| crystal | space group | case | functional | E<sub>vac</sub> − E<sub>F</sub> [eV] |
|---|---|---|---|---|
| Gd2Ir3Al9 | Cmcm | (100) surface, ending in GdIrAl2 over Al | DFT (r2SCAN) | 4.14 |